{"formula": "PtPdCo4", "sg": "F-43m", "xc": "DFT-HSE06", "calculated band-gap energy [eV]": 0.00}